Ge [Fd-3m], brittle cleavage along a (100) sheet of Si solutes occupying Ge lattice sites, Si areal density 1.55 nm⁻², i.e. 1 per 4 in-plane primitive cells, uncharged cell, interlayer spacing 1.42 Å at the cut by r²SCAN+rVV10 on r²SCAN geometries (remark: not checked against measurements; the clean faces are a reconstruction, which may need heat to form) => relaxed ΔW_sep per Si atom (bulk-to-surface E_seg, negative if embrittling) 0.25 eV, relative change in relaxed work of separation with respect to the pure crystal 2.5 %, Griffith work of fracture after relaxation (both fracture surfaces together) 2.47 J/m²
hydroxylated monoclinic HfO2(-111), with 2.3 terminal OH and 2.3 bridging OH per nm², surface Hf atom (bonded to 6 O, and to Cl of the adsorbate; 1.9 Å below the adsorbate-free surface's top heavy atom; one of 2 alike) beside intact adsorbed SnCl4, coverage 0.76 per nm² by PBEsol ΔSCF on r²SCAN+rVV10 geometries (remark: its lab check passed, but had no case like this; a bond of the surface opens; less sure for a transition metal in a compound) => Hf 4f7/2 core-level shift with respect to the substrate line -0.01 eV
alpha-AlF3 (01-12) slab with one surplus AlF3 formula unit on the surface, reaction Al(OiPr)2* + F* → AlF(OiPr)2(g) at the added Al atom (originally bonded to 5 F), cell area 1.92 nm² by rev-vdW-DF2//r²SCAN+rVV10 (remark: not checked against measurements) => energy to desorb the etch product 3.99 eV
C2/m β-Ga2O3 with 8.33% V-for-Ga substitution (3.2×10²¹ dopants per cm³), charge-neutral periodic doping, site bonded to 6 oxygen atoms, cell fixed to the undoped r2SCAN lattice, no spin-orbit interaction by HSE06 on r²SCAN geometries (remark: not checked against measurements) => calculated ε̄_d(maj) − E_V of the in-gap V d level, majority spin 1.54 eV, calculated bottom of the majority-spin V d level in the gap, above the valence band edge 1.33 eV, calculated maximum energy of the majority-spin V d-derived gap states above the VBM 1.73 eV, filling of the majority-spin V d level in the gap 100 %, PDOS weight on V of the majority-spin V-d in-gap state 81 %